GaSc5S4 [I4/m, tetragonal], (001) facet; r2SCAN; E_surf 0.72 J m-2
LaTlSe2 [R-3m, rhombohedral], (0001) facet; r2SCAN+rVV10; E_surf 0.31 J m-2
ZnP2N4 [R-3, rhombohedral], (11-20) facet; r2SCAN; E_surf 1.94 J m-2
SnMg6Ca3GeSi3 [P6_3, hexagonal], (11-20) facet; r2SCAN; E_surf 0.88 J m-2
Cu3Ge2Sb [P6_3/mmc, hexagonal], (10-13) facet; r2SCAN; E_surf 0.65 J m-2
Be6Co2B [P-62m, hexagonal], (22-41) facet; r2SCAN (remark: perhaps lowered by a distortion); E_surf 1.90 J m-2
MoTiK2N4 [Pca2_1, orthorhombic], (101) facet; r2SCAN (remark: may be polar); E_surf 1.14 J m-2
S10As8O12 [Cm, monoclinic], (11-2) facet; r2SCAN+rVV10; E_surf 0.16 J m-2
Ga2Zn4Te5 [I4_1/amd, tetragonal], (101) facet; r2SCAN+rVV10; E_surf 0.56 J m-2
SnCd4Li5Sb3 [P-42m, tetragonal], (201) facet; r2SCAN (remark: perhaps lowered by a distortion); E_surf 0.57 J m-2
ScBa3SbTeS3 [P-3, trigonal], (12-30) facet; r2SCAN+rVV10; E_surf 0.71 J m-2
AuCu3-type Sn3Y [Pm-3m, cubic], (110) facet; r2SCAN; E_surf 0.50 J m-2
GaInZnGeAs4 [I-4, tetragonal], (101) facet; r2SCAN; E_surf 0.77 J m-2
ReTa3 [Immm, orthorhombic], (011) facet; r2SCAN; E_surf 3.23 J m-2
HgCuK2SiAs3 [Pm, monoclinic], (11-1) facet; r2SCAN+rVV10; E_surf 0.36 J m-2
SnHfO4 [Pmn2_1, orthorhombic], (001) facet; r2SCAN; E_surf 1.49 J m-2
Sc4ZrAu5 [C2/m], (20-1) surface; r2SCAN (remark: perhaps lowered by a distortion); E_surf 1.31 J m-2
ordered Ge0.75Si0.25O2 [P-4, tetragonal], (100) facet; r2SCAN (remark: perhaps lowered by a distortion); E_surf 1.34 J m-2
Al20Ga4Fe7 [Pm-3, cubic], (100) facet, spin polarisation off; PBEsol; E_surf 1.62 J m-2
Rh2Ru2SrB4 [P-4, tetragonal], (100) facet; r2SCAN; E_surf 1.91 J m-2
Ir2Ba3O9 [P6_3/mmc, hexagonal], (0001) facet; r2SCAN; E_surf 0.48 J m-2
InK3P2 [Ibam, orthorhombic], (411) facet; r2SCAN; E_surf 0.33 J m-2
Sn23O44 [P2/m], (301) surface; r2SCAN; E_surf 1.18 J m-2
GaOs2Sc [Fm-3m, cubic], (111) facet; r2SCAN; E_surf 1.63 J m-2